Computed values

Sc₂Sn₃Se₆ (space group P3̄1m) / r²SCAN / hole mass (harmonic mean over directions) 1.145 m_e
B2PAs (space group I-42d), -0.8% uniaxial strain along [001] / r²SCAN+rVV10 / hole mass (harmonic mean over directions) 0.253 m_e / energy relative to the unstrained cell 0.784 meV/atom / uniaxial stress, positive in tension -2.390 GPa